Simulation summary

PBEsol run on ordered Sn0.25Si0.75 [P3m1] (remark: doubtful: it includes the strain energy of another functional's geometry) finished: ΔE_mix vs. P63/mmc Si and P63/mmc Sn = 131.1 meV atom⁻¹